First-principles data

adsorbate-free Ru(0001), surface Ru atom (bonded to 9 Ru, and to C of the adsorbate; level with the adsorbate-free surface's top heavy atom; one of 3 alike) beside reacted AlMe2Cl (split into CH3Al (on Ru), CH3 (on Ru) and Cl (on Ru)), surface concentration Γ = 0.99 nm⁻²; PBEsol ΔSCF on r²SCAN+rVV10 geometries (remark: its lab check passed, but had no case like this; other products may be lower); Ru 3d5/2 binding energy (referenced to the Fermi level, calibrated to one measured line) 279.81 eV; Ru 3d5/2 core-level shift with respect to the substrate line -0.18 eV